Computed values

According to HSE06, a nearest-neighbor Fe(Ga)–Li(Ga) pair in β-Ga₂O₃ in C2/m, monoclinic (charge +1, spin 3, on the Ga site with 4 O at a mean 1.84 Å and the Ga site with 6 O at a mean 2.00 Å, about C1 symmetry, nucleus: Fe with 6 O at 1.71 to 2.13 Å, part of the defect and with the most spin) (remark: transition-metal guests' couplings missed their lab check; the orbital term is left out, and may be large) has an isotropic component of the ⁵⁷Fe A tensor of -12.4 MHz and an iron-57 axial hyperfine constant (A∥ − A_iso)/2 of -2.71 MHz.